We ran r²SCAN on rhombohedral ZrVN$_2$ [R$\bar{3}$m] (on the lattice of ZrTiN2) and found that its mean nearest-neighbour (NN) spacing is 2.190 angstrom and its average V-site bond length (6 nearest neighbors) is 2.167 angstrom.

When Fe3Pt2Ni5 [C2/m] (+1.5% biaxial strain in the (001) plane) is calculated with LDA, the D(E) averaged from about 0.2 eV below to about 0.2 eV above E$_F$ is 1.186 states/eV per atom, the spin polarization near the Fermi level is -67.05 % and the largest on-site spin moment is 2.825 μB.